Simulation summary

## clean wurtzite ZnO(10-10), O atom (in C2H3O2; bonded to C, and to Zn of the surface; one of 2 alike) of reacted acetic acid (split into C2H3O2 (on Zn) and H (on O)), adsorbate coverage of 0.75 per nm²
PBEsol ΔSCF on r2SCAN+rVV10 geometries results
remark: not checked against measurements; other products may be lower
chemical shift ΔEb of the oxygen 1s binding energy relative to oxygen bonded to carbon in AcOH vapour: -1.21 eV

## Si2N2O on Si(001), O atom (bonded to 2 Si at 1.59 to 1.66 Å with an angle of 167°; 2.6 Å from the defect's centre; 0.3 Å into the amorphous Si2N2O from the interface) at an O vacancy (charge 0; 0.1 Å into the Si from the interface) in a stack
PBEsol ΔSCF on HSE06 geometries results
remark: atoms' shifts narrowly missed their lab check; one small model of the interface
O 1s core-level shift (CLS) referenced to the same atom in the defect-free cell: -0.22 eV
initial-state O 1s binding energy shift relative to the same atom in the defect-free structure: -0.09 eV
contribution of final-state screening to the oxygen 1s XPS shift compared with the same atom without the defect: -0.13 eV

## monoclinic hafnia, complex of Ca substituting for Hf and Ti substituting for Hf (Ca_Hf–Ti_Hf), charge -2, atom: O with 1 Ti at 1.78 Å, 1 Hf at 2.13 Å and 1 Ca at 2.28 Å, 1.8 Å from the defect
HSE06 ΔSCF on r2SCAN geometries results
remark: such values missed their lab check
O 1s binding energy shift with respect to the corresponding site in the pristine bulk: -0.51 eV
O 1s XPS chemical shift vs. the mean of all oxygen sites in the defect-free crystal: -0.77 eV

## amorphous multicomponent oxide with In, Ga and Zn cations in a mole ratio of 3:2:1, O atom (of a hydroxyl; neighbours In at 2.12 Å (which has 6 O), In at 2.26 Å (6 O); H at 0.976 Å; 0.98 Å from the defect) at interstitial H (charge +1; as a hydroxyl; nearest metals Ga at 2.5 Å, In at 2.6 Å, In at 2.7 Å, In at 2.8 Å and In at 2.8 Å)
LAK ΔSCF on r2SCAN geometries results
remark: a learned potential made the glass; without the cell's charged background, about 0.2 eV higher per unit of positive charge
ΔBE(O 1s) relative to the O mean in the defect-free film: 1.25 eV

## amorphous In-Zn-O with In:Zn = 1:3, O atom (neighbours Zn at 1.97 Å (which has 4 O), Zn at 1.98 Å (3 O), Zn at 2.07 Å (4 O), In at 2.31 Å (5 O); 2.62 Å from the defect) at an O vacancy holding one H (charge +1; as H on metal; the missing O was bonded to 2 In and 2 Zn; nearest metals Zn at 1.9 Å, Zn at 2.2 Å, In at 2.4 Å, In at 2.4 Å and Zn at 3.1 Å)
r2SCAN ΔSCF results
remark: not checked against measurements; a learned potential made the glass; without the cell's charged background, about 0.2 eV higher per unit of positive charge
ΔBE(O 1s) relative to the O mean in the defect-free film: 0.46 eV

## clean monoclinic ZrO2(-111) surface, O atom (bonded to C, and to Zr of the surface) of intact adsorbed CF3COOH, adsorbate coverage of 0.75 per nm²
r2SCAN ΔSCF on r2SCAN+rVV10 geometries results
remark: not checked against measurements; at best metastable, as a reacted form is lower; a bond of the surface opens
chemical shift ΔEb of the oxygen 1s binding energy relative to oxygen bonded to carbon in CF3COOH vapour: -3.00 eV
initial-state component of the O 1s binding energy shift with respect to O bound to C in gaseous CF3COOH: -0.93 eV
screening contribution to the O 1s binding energy shift with respect to O bound to C in gaseous CF3COOH: -2.07 eV

## amorphous In-Zn oxide (In:Zn = 1:2), O atom (of a hydroxyl; neighbours Zn at 1.88 Å (which has 4 O), In at 2.13 Å (5 O); H at 1.016 Å; 1.02 Å from the defect) at interstitial H (charge +1; as a hydroxyl; nearest metals Zn at 2.3 Å, In at 2.7 Å, Zn at 2.8 Å, In at 2.9 Å and Zn at 3.0 Å)
LAK ΔSCF on r2SCAN geometries results
remark: a learned potential made the glass; includes a lasting rearrangement of the glass; without the cell's charged background, about 0.2 eV higher per unit of positive charge
ΔBE(O 1s) relative to the O mean in the defect-free film: 1.07 eV

## amorphous In-Ga oxide (In:Ga = 1:2), O atom (neighbours Ga at 1.88 Å (which has 5 O), Ga at 1.92 Å (5 O), In at 2.06 Å (5 O)), defect-free, quenched sample 8
LAK ΔSCF on r2SCAN geometries results
remark: not checked against measurements; a learned potential made the glass
ΔBE(O 1s) relative to the O mean in the defect-free film: -0.19 eV

## amorphous multicomponent oxide with In, Ga and Zn cations in a mole ratio of 1:3:6, O atom (of a hydroxyl; neighbours Zn at 2.02 Å (which has 4 O), Zn at 2.08 Å (4 O), In at 2.46 Å (5 O); H at 0.989 Å; 0.99 Å from the defect) at interstitial H (charge +1; as a hydroxyl; nearest metals Zn at 2.2 Å, Zn at 2.4 Å, Ga at 2.4 Å, In at 2.7 Å and Zn at 2.8 Å)
r2SCAN ΔSCF results
remark: a learned potential made the glass; without the cell's charged background, about 0.2 eV higher per unit of positive charge
ΔBE(O 1s) relative to the O mean in the defect-free film: 1.36 eV

## wurtzite BeO [P63mc], F on O's site next to Li on Be's site, charge 0, atom: O with 3 Be at 1.58 to 1.59 Å and 1 Li at 1.79 Å, 1.8 Å from the defect
r2SCAN ΔSCF results
remark: such values missed their lab check
O 1s core-level binding energy shift from the defect-free crystal: -0.86 eV
initial-state O 1s binding-energy shift with respect to the pristine crystal: -0.97 eV
core-hole screening component of the oxygen 1s XPS chemical shift vs. the defect-free crystal: 0.11 eV

## amorphous Ga-Zn oxide (Ga:Zn = 5:1), O atom (of a hydroxyl; neighbours Ga at 1.89 Å (which has 4 O), Ga at 1.89 Å (3 O); H at 0.973 Å; 0.97 Å from the defect) at an O vacancy holding two H (charge +2; as one H on metal and a hydroxyl; the missing O was bonded to 3 Ga; nearest metals Ga at 1.8 Å, Ga at 2.0 Å, Ga at 2.2 Å, Ga at 3.1 Å and Zn at 3.6 Å)
r2SCAN ΔSCF results
remark: a learned potential made the glass; without the cell's charged background, about 0.2 eV higher per unit of positive charge
ΔBE(O 1s) relative to the O mean in the defect-free film: 2.10 eV

## crystalline Si(001) with a nitrided SiO2 overlayer, O atom (bonded to 2 Si at 1.59 to 1.71 Å with an angle of 144°; 3.0 Å from the defect's centre; 1.6 Å into the amorphous SiO2 from the interface) at a regular Si-Si bond with added N (charge -1; 1.0 Å into the Si from the interface) in a stack
HSE06 ΔSCF results
remark: atoms' shifts narrowly missed their lab check; one small model of the interface
ΔBE(O 1s) vs. the interior mean of defect-free amorphous SiO2: -1.84 eV